{"formula": "YRe4Si2", "sg": "P42/mnm, tetragonal", "case": "r2SCAN structure", "xc": "PBEsol + Boltzmann transport with a constant mean free path", "remark": "the same calculation in r2SCAN missed its lab check; so anisotropic that a polycrystal's value can lie far from the mean", "ordinary weak-field Hall coefficient at 295 K (negative if electron-like) (field along a) [×10⁻¹⁰ m³/C]": -0.005, "ordinary weak-field Hall coefficient at 295 K (negative if electron-like) (field along c) [×10⁻¹⁰ m³/C]": 0.725, "ordinary weak-field Hall coefficient at 295 K (negative if electron-like) (averaged over directions) [×10⁻¹⁰ m³/C]": 0.238}
{"formula": "dication [Ni(OH)(H2O)5]²⁺ in water", "case": "octahedral, quartet", "xc": "B3LYP-D4/C-PCM with no outer waters", "remark": "a ligand is largely a radical, so the oxidation state is only formal", "O-H bond length of the most positive H [Å]": 0.983, "zero-point energy [kJ/mol]": 357.5, "coordination number of Ni": 6}
{"formula": "perovskite cell of 8 CaTiO3 units with 4 of its titanium atoms replaced by tin", "case": "one quasi-random cell, stress-free, space group P1, pseudocubic axes a ≤ b ≤ c", "xc": "DFT-LDA", "remark": "not checked against measurements; the cell is polar, so this may be a frozen ferroelectric's response; includes local shifts around the defects", "ionic polarization from formal charges [μC/cm²]": 4.8}
{"formula": "amorphous In-Ga-Zn oxide (In:Ga:Zn = 3:1:2)", "case": "O atom (bonded to 2 In and 2 Zn at 1.86 to 2.35 Å), defect-free, quenched sample 3", "xc": "LAK on r²SCAN geometries", "remark": "such values missed their lab check; a learned potential made the glass", "quadrupole coupling C_Q of ¹⁷O [MHz]": -3.03}
{"formula": "the gas-phase reaction Ga(OEt)3 → Ga(OEt)2 + OEt", "xc": "a collision-limit estimate on PBE0-D3(BJ)", "remark": "not checked against measurements", "log10 of an upper bound on the high-pressure rate constant in s⁻¹ (200 °C)": -17.2, "log10 of an upper bound on the high-pressure rate constant in s⁻¹ (300 °C)": -10.5, "log10 of an upper bound on the high-pressure rate constant in s⁻¹ (400 °C)": -5.9}
{"formula": "amorphous oxide of Ga and Zn in the atomic ratio 1:1", "case": "Zn atom (bonded to 4 O at 1.93 to 2.04 Å), defect-free, quenched sample 1", "xc": "LAK on r²SCAN geometries", "remark": "such values missed their lab check; a learned potential made the glass", "quadrupole coupling C_Q of ⁶⁷Zn [MHz]": 16.4}
{"formula": "wurtzite-phase AlN (0001) layer between two grounded Ti-terminated TiN (111) contacts", "case": "12 cation planes thick, rock-salt TiN strained to fit the film, abrupt single-domain model", "xc": "TASK on r²SCAN+rVV10 geometries", "remark": "the same calculation in HSE06 missed its lab check; sensitive to spin", "electron barrier (interface that the polarization points away from) [eV]": 2.72, "electron barrier (interface that the polarization points toward) [eV]": 3.25, "hole barrier (interface that the polarization points away from) [eV]": 3.30, "hole barrier (interface that the polarization points toward) [eV]": 2.76}
{"formula": "4H-SiC(000-1) (rest of the surface covered with H)", "case": "reaction H(g) + NH2* → NH* + H2(g) (abstraction by a radical) at a surface C atom, a neighbouring C bears H, 0.98 nm² cell", "xc": "RPBE//r²SCAN+rVV10", "remark": "not checked against measurements", "adsorption energy before reaction (negative if bound) [eV]": 0.01, "reaction energy (from the separated reactants to the separated products) [eV]": -0.71, "reaction energy (from the separated reactants to the adsorbed products, before desorption) [eV]": -0.72, "desorption energy of the gaseous product [eV]": 0.00}